HLE17 run on strontium aluminum niobate (Sr₂AlNbO₆) (space group #123), uniaxial [001] strain of +2% finished: calculated smallest valence-to-conduction band gap at the same k-point = 1.449 eV
DD-r2SCANH run on C₂₈H₂₀N₂O₄ (space group #15), under 3 GPa finished: calculated smallest valence-to-conduction band gap at the same k-point = 2.472 eV
SCAN+rVV10 run on lithium rhodium selenide (LiRhSe₂) (space group #164), under 4 GPa finished: calculated smallest valence-to-conduction band gap at the same k-point = 0.950 eV
HSE06+D3(BJ) run on C16H16N2S4 (space group P-1) finished: calculated smallest valence-to-conduction band gap at the same k-point = 2.936 eV
HISS run on lutetium bismuth aluminum oxide (LuBiAl₂O₆) (space group #123) finished: calculated smallest valence-to-conduction band gap at the same k-point = 5.206 eV
r2SCAN run on Bi₂SeO₆ (space group #64) finished: calculated smallest valence-to-conduction band gap at the same k-point = 1.090 eV
HSE06 run on InAl₂Ga₂P₃As₂ (space group #8) finished: calculated smallest valence-to-conduction band gap at the same k-point = 2.268 eV
GW (G₀W₀@HSE06) run on Hf3ZrO8 (space group Amm2), +1% biaxial strain in the (001) plane finished: calculated smallest valence-to-conduction band gap at the same k-point = 6.481 eV